Task: estimate the hybrid DFT (HSE06) result for trigonal Ba4Ca8H21F3 (#150).
Answer: calculated minimum vertical gap between the valence and conduction bands 4.18 eV and calculated Eg (with SOC) 4.16 eV

Q: What does DFT (r2SCAN) give for triclinic Bi6TiF22 (#2)?
A: The calculated minimum vertical gap between the valence and conduction bands is 3.96 eV.